First-principles data

Sr2LaRh (P4/nmm) was studied in DFT-r2SCAN, where its bulk modulus equals 22 GPa.
MgNi₂Zn (No. 225) was studied in DFT-r2SCAN, where its wavelength (dip in reflectance) equals 420 nm and its reflectance (dip in reflectance) equals 34 %.